Simulation summary

We ran DFT-PBEsol on Ta4NbW11Ge4Si28 (I4mm) and found that its density of electronic states g(E) within roughly 0.4 eV on either side of the Fermi level is 0.234 states/eV per atom.